DFT results

Crystal	Theory	Remark	Relative energy of substitutional Li, referenced to the most stable Li state there [eV]	Energy of the Li_Rh–V_Rh pair relative to the most stable Li state there [eV]	Relative energy of the Li interstitial or interstitialcy, referenced to the most stable Li state there [eV]
transgranular (lattice) diffusion of Li in fcc Rh	r²SCAN	this method missed its lab check	0.00	1.79	3.10